Calculated properties

Formula, Symmetry, System, Method, Remark, Result
Na2PdH2, I4/mmm, r2SCAN structure, LAK + Boltzmann transport with a constant mean free path, the same calculation in r2SCAN missed its lab check; so anisotropic that a polycrystal's value can lie far from the mean, "ordinary R_H at 295 K (H ∥ a, low-field limit, negative if electron-like) -250 ×10⁻¹⁰ m³/C; low-field ordinary Hall coefficient R_H at 295 K for B ∥ c -8.19 ×10⁻¹⁰ m³/C; ordinary R_H at 295 K (low-field limit, directional average, negative if electron-like) -170 ×10⁻¹⁰ m³/C"
Li, Im-3m, r2SCAN structure, PBEsol, -, Fermi velocity averaged over the Fermi surface 8.67 ×10⁵ m/s
zinc-blende SiC, -, "point defect B_i, dopant-favourable growth limit, μ_B − μ_B(elemental) = -0.03 eV", r²SCAN with HSE06 band edges, a lower state may be missing; an unsure finite-size correction; not checked against measurements, "E_f(q = +3, E_F = E_VBM) 1.11 eV; defect formation energy at mid-gap 4.45 eV"
clean TiN(100), -, "surface Ti atom (bonded to 5 N, and to Si of the adsorbate; 0.1 Å below the adsorbate-free surface's top heavy atom) beside intact adsorbed Si2Cl6, adsorption density 0.86 nm⁻²", r²SCAN on r²SCAN+rVV10 geometries, "partly dissociated, with a bond stretched by over 18%", "Bader atomic charge q(Ti) in the electronic ground state 1.77 e; Ti Bader charge (core-hole state, incl. hole charge) 1.39 e"
Al1 N1, #186, "ordered alloy with B substituting for 1 of 4 Al atoms, WZ structure, P3m1 Al3BN4 cell, charge state q = 0, B substituted on whole (0001) planes, tension ∥ [0001], other σ_ij = 0", r2SCAN, -, dilatation at 1% applied strain in tension 0.6 %; dilatation at 2.5% applied strain in tension 1.6 %; dilatation at 5% applied strain in tension 3.4 %; dilatation at 7.5% applied strain in tension 5.3 %; dilatation at 10% applied strain in tension 7.4 %; dilatation at 12.5% applied strain in tension 9.6 %
first transition state in the aqueous oxidation of the Si-Si bond of SiH2(OH)-SiH2CH3 (a cluster model of carbon-doped silicon) by H2O2, -, "3 further explicit waters, etchant at 1 mol/L, multistep oxidation; at this point: Si-O forms and 2 H transfers", ωB97M-V/SMD//B3LYP-D4, -, Si-Si WBO (bond to leaving group) 0.90; net atomic charge of the silicon centre from intrinsic atomic orbitals 0.90 e; partial charge on the leaving silicon from intrinsic atomic orbital analysis 0.55 e; Wiberg index of the developing Si···O bond 0.38
gas-phase reaction Sb(NHMe)3 → SbH(NHMe)2 + HN=CH2, -, -, CCSD(T)//PBE0-D3(BJ), not checked against measurements, "H_TS − H_reactants at 298 K, single step 203.4 kJ mol⁻¹"
amorphous SiO2 network, -, "one CH4 molecule, at the minimum-energy site of one simulation cell, centre 3.01 Å from the closest atom of the guest-free glass, closest contact H···O = 2.68 Å", rev-vdW-DF2 on r²SCAN+rVV10 geometries, not checked against measurements; a learned potential made the glass, "solution energy (relative to the free gas, negative if bound) -0.22 eV"
the reaction CH3NC(CH3)O* → CH3C(O)NCH2* + H* on Ru(10-15), -, -, RPBE//rev-vdW-DF2, -, barrier height from the adsorbed reactant to the transition state 0.98 eV
amorphous In-Ga-Zn-O (In:Ga:Zn = 2:2:1), -, "O atom (bonded to 2 In and 1 Ga at 1.84 to 2.09 Å), undefected host, quenched structure no. 8", HSE06 on r²SCAN geometries, such values missed their lab check; a learned potential made the glass, ¹⁷O quadrupole coupling constant (C_Q) 4.83 MHz
polar orthorhombic (Pca21) Hf0.5Zr0.5O2 with Al on 12.5% of the cation sites and Ta on 12.5% of the cation sites, -, "cell and ions relaxed to zero stress, single Hf12Zr12Al4Ta4O64 SQS cell", r²SCAN+rVV10, -, volume per cation site 32.90 Å^3; ⟨δ_polar⟩ of the anions from fluorite sites 0.215 Å
conversion of the adsorbed acetylacetonate complex Al(acac)I to Al(acac)* and I* on NiAl(110) terminated by a mixed aluminum–nickel layer, -, acac: acetylacetonate, r²SCAN+rVV10//rev-vdW-DF2, this method puts whole depositions too far uphill, "energy change of the surface reaction, each species adsorbed on its own -0.08 eV"
gas-phase reaction Ti(MeCp)H3 → Ti(MeCp)H2 + H, -, -, r²SCAN-D4//PBE0-D3(BJ), not checked against measurements, ΔH_diss(298 K) of the bond 249.7 kJ mol⁻¹
the reaction CH4* → CH3* + H* on Mo(111), -, -, RPBE//rev-vdW-DF2, not checked against measurements, "energy change of the surface reaction, each species adsorbed on its own -0.09 eV"
cubic In2O3, -, "interstitial K diffusion, path: the lowest for long-range travel, charge +1", PBEsol, a rival form or path lies close; not checked against measurements, "minimum eigenvalue of ΔP_ij = P_ij(saddle) − ⟨P_ij(ground state)⟩, averaged over orientations, P being the elastic dipole tensor (positive for expansion) -1.6 eV; intermediate principal component of the activation elastic dipole, saddle point minus orientation-averaged ground state (positive if it expands the crystal) 5.1 eV; maximum eigenvalue of the elastic dipole difference P_saddle − ⟨P_gs⟩, with ⟨ ⟩ the average over orientations (positive = expansive) 5.5 eV"
[Bi(C3H4N2)(H2O)7]³⁺ in aqueous solution, -, "dodecahedral, singlet, ligand bound by 1 ring N, protonated at ring N; ligand, in any protonation state: pyrazole", ωB97M-V/SMD//B3LYP-D4 with no outer waters, -, Wiberg bond order between bismuth and the coordinated ring nitrogen 0.39; minimum Bi–water Wiberg bond order 0.17; largest Bi–water Wiberg bond order 0.26